Crystal; Symmetry; Case; Functional; Remark; Result; experimental value
ordered Cd0.75Zn0.25Se; P-43m, No. 215; Au-for-Zn substitution (AuZn), 1 in 4; PET-OMAD-S+D3(BJ) (machine-learned potential); -; substitutional energy 2.13 eV; -
potassium cobalt oxide KCoO2; Cmme, No. 67; neutral K interstitial (K_i), 32-atom cell; LDA; -; maximum atomic displacement in the host lattice 0.454 Å; -
ordered Ga0.25Al0.75N; Cm, No. 8; (010) slab, 6.3 Å film; GGA-PBEsol; -; electron affinity (EA) 3.37 eV; -
lead telluride PbTe; I4/mmm, No. 139; under +1% of biaxial strain in the (001) plane; GGA-PBEsol; -; "a 4.602 Å; unit-cell parameter c 6.439 Å"; -
MoSeTe; P3m1, No. 156; 2D form, 3 layers; HSE06@PBE; -; computed smallest direct gap 1.801 eV; -
K3SbTe4; I-43m, No. 217; As-for-Te substitution (AsTe), 1 in 16; GGA-PBEsol; -; "net spin magnetisation per cell 1 μB; largest on-site spin moment 0.309 μB"; -
rock-salt NaCl; Fm-3m, No. 225; (110) slab, 6.0 Å film; PBE0@PBE; -; computed bandgap 6.06 eV; bulk NaCl (Fm-3m): band gap 8.97 eV
H2MgO2; -; sheet; HSE; -; computed bandgap 4.67 eV; -
WMo2Si6; C222; (001) surface, 19.7 Å film; GGA-PBE; doubtful: it includes the strain energy of another functional's geometry; surface energy σ 1.94 J/m2; -
lithium indium oxide LiInO2; P4/nmm, No. 129; neutral Li-on-In antisite (LiIn), under +1.5% of biaxial strain in the (001) plane (on the ordered crystal's own axes), 32-atom cell, from the pure elements; MACE-MPA-0+D3(BJ) (machine-learned potential); -; E_form 1.33 eV; -
silver bismuth oxide AgBiO2; R-3m, No. 166; -; revPBE+D3(BJ); -; mean atomic volume 18.4 Å3/atom; -
Cd6TeS3Se2; Cm, No. 8; -; PBE+D3(BJ); -; mean atomic volume 28.2 Å3/atom; -